Crystal & Case & Theory & Remark & Mean ICOHP of the intact back bonds to O before the modification (surface Ge bonded to 1 F of the added atoms) [eV] & Mean ICOHP of the intact back bonds to O after the modification (surface Ge bonded to 1 F of the added atoms) [eV] \\
\hline
HF-covered rutile GeO2(110) (1.9 HF/nm², initially bare) & 1.07 nm² cell & r2SCAN+rVV10 & from a provisional projection; sensitive to the slab's thickness & -6.25 & -5.44 \\